* YbSrO2 (space group No. 166): r2SCAN meta-GGA density 7.98 g/cm³, energy above competing phases 24 meV/atom, cohesive energy 5.43 eV/atom
* USr2F8 (space group No. 139): r2SCAN+U density 4.92 g/cm³, energy above competing phases 57 meV/atom
* OsLiF6 (space group No. 148): r2SCAN meta-GGA density 5.15 g/cm³, energy above competing phases -122 meV/atom, cohesive energy 4.24 eV/atom
* BaFe3TiO7 (space group P312): r2SCAN+U density 4.78 g/cm³
* Ir3Co2Fe3 (space group No. 166): r2SCAN meta-GGA density 13.71 g/cm³, energy above competing phases 59 meV/atom, cohesive energy 5.71 eV/atom, states at Fermi level 0.58 per eV per atom
* OsTiP (space group No. 62): DFT (PBE) density 10.59 g/cm³, energy above competing phases -48 meV/atom, cohesive energy 6.58 eV/atom, states at Fermi level 0.65 per eV per atom
* alpha-cristobalite AlPO4: r2SCAN meta-GGA density 2.30 g/cm³, energy above competing phases 7 meV/atom, cohesive energy 5.91 eV/atom [experiment: density 2.28 g/cm³ (orthorhombic (pseudotetragonal), calculated from X-ray cell)]
* Re2Ta3Hf9 (space group No. 194): DFT (PBEsol) density 14.88 g/cm³, states at Fermi level 0.94 per eV per atom
* MgCeF6 (space group No. 148): r2SCAN+U density 3.67 g/cm³
* Al3V(OH)12 (space group P1): r2SCAN+rVV10 density 2.92 g/cm³, energy above competing phases 5 meV/atom, cohesive energy 4.66 eV/atom
* MgCuTe2 (space group No. 122): DFT (PBE) density 4.75 g/cm³, energy above competing phases 106 meV/atom, cohesive energy 2.83 eV/atom, states at Fermi level 0.87 per eV per atom
* Co-monticellite (CoCaSiO4): r2SCAN meta-GGA density 3.72 g/cm³, energy above competing phases 30 meV/atom, cohesive energy 5.91 eV/atom